Calculated properties

transition-state theory on r2SCAN+rVV10 run on a-SiCN:H with 39 at.% H (modeled as Si36N22C28H54), reaction Si-N + H2S → Si-SH + H-N of one molecule with one Si-N bond, at one representative 1.73 Å Si–N bond, attacked Si coordinated by 2 N and 2 C, leaving N by 1 H and 2 Si at 121° and 123° to that bond (remark: not checked against measurements; the glass is a bond-switching model; the attacked bond doesn't fully break; no tunnelling or back reaction) finished: base-10 logarithm of the ZPE-inclusive rate prefactor in s⁻¹ at 900 °C = 12.3
transition-state theory on r2SCAN+rVV10 run on methyl-terminated OSG (SiCOH) with Me/Si ≈ 0.67 (Si27C18O45H54 cell), reaction Si-O + HF → Si-F + H-O of one molecule with one Si-O bond, for one 1.64 Å Si–O bond selected for low transition-state energy, attacked Si coordinated by 3 O and 1 C, leaving O by 2 Si, Si–O–Si angle 127° (remark: not checked against measurements; the glass is a bond-switching model; no tunnelling or back reaction) finished: base-10 logarithm of the ZPE-inclusive rate prefactor in s⁻¹ at 25 °C = 13.1, log10 of the first-order rate constant in s⁻¹ at 400 °C for a molecule adjacent to the bond = 4.7, log₁₀ of the pseudo-first-order rate constant per bond in s⁻¹, in equilibrium with gas at 1 bar and 400 °C = 1.0, base-10 logarithm of the ZPE-inclusive rate prefactor in s⁻¹ at 400 °C = 12.5, log10 of the first-order rate constant in s⁻¹ at 900 °C for a molecule adjacent to the bond = 7.8, log₁₀ of the pseudo-first-order rate constant per bond in s⁻¹, in equilibrium with gas at 1 bar and 900 °C = 2.9